Simulation summary

Compound & Space group & Functional & Result \\
\hline
Ca3Pt3Ge & C2/m & r2SCAN meta-GGA & electric field gradient (EFG) Vzz at germanium nuclei 5.85 ×10²¹ V/m²; quadrupole asymmetry parameter for germanium 0.45; absolute value of eQV_zz/h at the germanium nucleus 27.7 MHz; max. NQR freq. (Ge) 4.54 MHz \\
La6BiAs2S3 & C2/m & r2SCAN+rVV10 & electric field gradient (EFG) Vzz at bismuth nuclei -3.51 ×10²¹ V/m²; quadrupole asymmetry parameter for bismuth 0.57; absolute value of eQV_zz/h at the bismuth nucleus 35.8 MHz; max. NQR freq. (Bi) 5.80 MHz; electric field gradient (EFG) Vzz at arsenic nuclei 1.34 ×10²¹ V/m²; quadrupole asymmetry parameter for arsenic 0.17 \\